DFT results

Crystal	Symmetry	System	Method	Remark	Result
tungsten carbide	No. 187	sulfur trapped by the carbon vacancy, S with 6 W and 8 C neighbors	DFT-r2SCAN	-	q_Bader(S) -1.06 e; V_Bader(S) 12.4 Å3
zinc-blende ZnS(110), with one H2S for each top Zn, a third of them split into SH and H	-	surface S atom (bonded to 2 H and Zn; donating an H bond to Cl, donating an H bond to S; level with the adsorbate-free surface's top heavy atom) beside reacted HCl (split into Cl (on Zn) and H (on S)), coverage 0.82 per nm²	r2SCAN on r2SCAN+rVV10 geometries	the surface is metastable, as it has a lower form; other products may be lower	Q_Bader of S (ground state) -0.18 e; Bader charge on core-ionised S, counting the hole's positive charge -0.19 e
additional S atom in a-Ru50Ta50	-	in one cell, at the highest saddle of the easiest endless path, with nearby atoms Ru 2.25, Ta 2.30, Ta 2.35, Ta 2.37, Ru 2.38, Ta 2.71 Å away	DFT-r2SCAN	a learned potential made the glass	Bader atomic charge q(S) -1.14 e; partial atomic volume Ω_S (rough estimate) 15.1 Å3; maximum host-atom displacement (Ta atom) 0.87 Å
beta-gallium(III) oxide	No. 12	S substitutional on O neighboring a Li substitutional on Ga, charge +2, on the Ga site with 6 O at 1.94 to 2.07 Å and the O site with 4 Ga at 1.87 to 2.07 Å, atom: S with 2 O at 1.60 Å, 1 Li at 2.30 Å and 1 Ga at 2.41 Å, part of the defect	DFT-r2SCAN	-	QTAIM atomic charge of S in the ground state 1.25 e